Calculated properties

| crystal | system | functional | remark | result |
|---|---|---|---|---|
| Ir(111)-(2×2) with 0.25 ML of O in fcc sites | C atom (bonded to 3 H and N; C-N 1.46 Å; one of 2 alike) of intact adsorbed SiMe2(NMe2)2, coverage = 0.98/nm2 | r²SCAN+rVV10 | - | d_min(C–H) 1.09 Å; d_max(C–H) 1.10 Å; Δz above the uppermost heavy atom of the adsorbate-free surface 2.6 Å |
| Mo(110) (clean surface) | inhibitor layer of diethyl disulfide (bound by Et2S2 → 2 C2H5S*), lateral cell area: 1.54 nm² | rev-vdW-DF2//r²SCAN+rVV10 | r2SCAN+rVV10 missed its lab check on layers' densities and losses | number of molecules per unit area at saturation (until sites run out or further molecules gain over 2.1 eV less than the first) 2.6 molecules per nm² |
| W(110) (clean surface) | inhibitor layer of (diethylamino)trimethylsilane (bound by SiMe3(NEt2) → SiC7H18N* + ½ H2), lateral cell area: 1.48 nm² | optB88-vdW//r²SCAN+rVV10 | r2SCAN+rVV10 missed its lab check on layers' densities and losses | number of molecules per unit area at saturation (until sites run out or further molecules gain over 0.9 eV less than the first) 2.0 molecules per nm² |
| Ru(0001) with adsorbed CH3CHC(O)CHCCHCHCH | - | rev-vdW-DF2 | this method missed its lab check | ΔEf (vs. CH4(g), H2O(g), H2(g)) 5.91 eV |